DFT results

Formula, Space group, System, Theory, Result
Si2CN4, "Aea2, #41", Pd_Si defect, HSE06 hybrid DFT, Pd–N nearest-neighbour bond length for charge +1 1.93 Å; off-center displacement of Pd (charge state +1) 0.36 Å; Pd–N nearest-neighbour bond length for charge 0 1.96 Å; off-center displacement of Pd (charge state 0) 0.39 Å; Pd–N nearest-neighbour bond length for charge -1 1.99 Å; off-center displacement of Pd (charge state -1) 0.47 Å
ordered In0.125Al0.875N, "Cm, #8", "Pd_In defect, an ordered alloy", DD-RSH-CAM, Pd–N nearest-neighbour bond length for charge -1 2.11 Å; off-center displacement of Pd (charge state -1) 0.05 Å; Pd–N nearest-neighbour bond length for charge -2 2.13 Å; off-center displacement of Pd (charge state -2) 0.31 Å; Pd–N nearest-neighbour bond length for charge -3 2.12 Å; off-center displacement of Pd (charge state -3) 0.51 Å